* cubic strontium disilicide: r²SCAN Sr-projected ⟨ωph⟩ 103 1/cm, Si-projected ⟨ωph⟩ 264 1/cm
* K2NaInP2 (space group Ibam, No. 72), holes: HSE06 with spin–orbit coupling thermoelectric power at 900 K and a carrier density of 1e+18 cm⁻³ 756 uV/K, thermoelectric power at 900 K and a carrier density of 1e+19 cm⁻³ 558 uV/K, thermoelectric power at 900 K and a carrier density of 1e+20 cm⁻³ 361 uV/K, thermoelectric power at 900 K and a carrier density of 1e+21 cm⁻³ 175 uV/K
* KMnP4O12 (space group C2/m): r2SCAN+U (remark: without LO-TO splitting) highest-frequency Γ mode without LO–TO splitting 1325 1/cm
* Ag3Sn2Si3P6 (space group I-43m, No. 217): r²SCAN Ag RMS displacement per axis at 0 K 0.046 Å, Sn RMS displacement per axis at 0 K 0.039 Å, Si RMS displacement per axis at 0 K 0.048 Å, P RMS displacement per axis at 0 K 0.048 Å